formula  system  theory  lowest Wiberg bond order from Mn to the ligand's phosphoryl O  max WBI(Mn–O_phosphoryl) to the ligand  bond order between manganese and coordinated OH⁻ from Wiberg analysis  minimum Mn–water Wiberg bond order  maximum Mn–OH₂ Wiberg bond index
[Mn(C2H5O7P2)(OH)(H2O)3]⁻ in aqueous solution  octahedral, quintet, ligand bound by 2 phosphoryl O, protonated at alcohol O and phosphoryl O; ligand, in any protonation state: 1-hydroxyethane-1,1-diphosphonate  ωB97M-V/SMD//B3LYP-D4 with no outer waters  0.35  0.43  0.65  0.16  0.22